Simulation summary

Formula; Space group; System; Functional; Remark; Result; experimental value
rhombohedral LiLa₂FeO₆; R-3; Mn_Fe, 1 of 4 replaced; r2SCAN; -; "total spin magnetic moment of the cell 11 Bohr magnetons; largest atomic spin magnetic moment 2.550 Bohr magnetons"; -
tetragonal Zr₂PdZn; P4/mmm; (110) slab, 7.1 Å thick film; PBEsol; -; work function φ 4.09 eV; -
monoclinic Zr₂Ta₅C₇; C2/m; -; PBE; -; electronic density of states near the Fermi level (within about 0.4 eV) 0.292 states/eV per atom; -
hexagonal close-packed Zr; -; (11-20) slab, 8.0 Å thick film; BLYP; -; work function φ 2.78 eV; Zr (P63/mmc): work function 4.2 eV
GaSb; -; -; PBEsol; -; incompressibility 51 GPa; bulk modulus 56.35 GPa (cubic, 298 K)
trigonal MoP; P3m1; C_P, 1 of 18 replaced; r2SCAN; -; "cell parameter a 3.220 Å; length of lattice vector c 3.167 Å; mean dopant–neighbour distance over the 6 closest atoms 2.349 Å; lattice volume change on a per-atom basis -1.517 %"; -
trigonal MnFe₅Se₆; P-3m1; -; PBE; -; "electronic density of states near the Fermi level (within about 0.4 eV) 1.024 states/eV per atom; spin polarisation in the vicinity of the Fermi level -1.63 %; largest atomic spin magnetic moment 2.737 Bohr magnetons"; -
orthorhombic VOCl; Pmmn; Se_Cl, biaxial ε∥ = +1.5% on (001), 25% Se; LDA+U; doubtful: the result may have an error that comes from the set-up or the analysis; largest atomic spin magnetic moment 1.449 Bohr magnetons; -
CsHfBr3; P63/mmc; -; PET-OMat-S (machine-learned potential); -; enthalpy of formation -1.39 eV/atom; -
tetragonal SiO₂; I-4; (110) slab, 18.8 Å thick film; MACE-MPA-0 (machine-learned potential); doubtful; specific surface energy 1.56 J/m²; SiO2 (amorphous): mean surface energy 0.26 J/m² (296 K, total surface energy, anhydrous, heat of solution)
monoclinic NiCu; C2/m; (100) slab, 4.0 Å thick film; PBEsol; -; net magnetic moment μ 0.21 Bohr magnetons per atom; -
famatinite-type Cu₃SbSe₄; -; -; PBE; -; electronic density of states near the Fermi level (within about 0.2 eV) 0.380 states/eV per atom; -
cubic Ti₈Mn₄Be₃Os; Pm-3m; -; PET-OMat-S (machine-learned potential); -; "Hill shear modulus 64.98 GPa; Hill Young's modulus EH 171.0 GPa; largest normal-mode wavenumber at the simulation cell's Brillouin-zone center 458.9 cm^-1; ΔH_mix relative to Ti₂MnOs (Fm-3m) and Ti₂MnBe (Fm-3m) 10.31 meV per atom; νH 0.316; longitudinal wave speed cL in a polycrystal 6.151 km s⁻¹"; -
hexagonal InS; P-6m2; freestanding sheet, 2-layer slab; HSEsol; -; calculated band-gap energy 2.17 eV; bulk InS (orthorhombic, Pnnm): band gap 1.9 eV
monoclinic ordered Ge₀.₃₇₅Si₀.₆₂₅; Pm; neutral V_Ge (site 1 of 3), in the germanium-rich limit, using a cell of 32 atoms; PBEsol; doubtful: a label or description may not fit the structure that was computed; defect formation enthalpy ΔHf 2.85 eV; -
yuanjiangite (AuSn); -; (11-20) slab, 4.3 Å thick film; PW91; -; electronic density of states near the Fermi level (within about 0.2 eV) 0.425 states/eV per atom; -